First-principles data

H-decorated Ti_Si near the interface of a HfO2/SiO2 stack on Si0.75Ge0.25(001) strained to the Si lattice, 3.2 Å beneath interface 1 in Si0.75Ge0.25, upper (001) Si0.75Ge0.25–SiO2 interface
functional: r2SCAN
remark: one site in one model; the passivant doesn't stay bonded at the defect; includes a wider rearrangement of the stack; not checked against measurements
energy of the +1/0 transition level relative to the valence-band edge of Si0.75Ge0.25: 0.19 eV
energy of the +1/-1 transition level relative to the valence-band edge of Si0.75Ge0.25: 0.18 eV
energy of the 0/-1 transition level relative to the valence-band edge of Si0.75Ge0.25: 0.17 eV

V_Si near the interface of SiO2 on strain-relaxed Si0.75Ge0.25(001), distance into Si0.75Ge0.25 from interface 1: 3.8 Å, first coordination shell of 1 Ge and 3 Si
functional: HSE06
remark: one site in one model; one charge is only metastable; includes a wider rearrangement of the stack; the carrier is trapped on other atoms nearby; its rebonding leaves an atom further out short of a bond; the defect moves or rebonds away from this site; not converged with the cell's size; this method missed its lab check
energy of the -1/-2 transition level relative to the valence-band edge of Si0.75Ge0.25: 1.07 eV
E_c − E(-1/-2), Si0.75Ge0.25: -0.06 eV
-1/-2 trap level above the valence band edge of amorphous SiO2: 5.23 eV
trap level (-1/-2) below E_C of a-SiO2: 2.24 eV